Calculated properties

Crystal, Symmetry, Functional, net magnetization [μB per atom]
zirconium dibromide, #160, rev-vdW-DF2, 0.00